Calculations on the (110) face of Sc<sub>2</sub>AsSb [P4/mmm, No. 123] (8.4 Å film) with r2SCAN meta-GGA yield an avg. NN distance r<sub>NN</sub> of 2.771 Å, a slab thickness between the outermost nuclei of 6.215 Å and a shortest interatomic distance of 2.639 Å.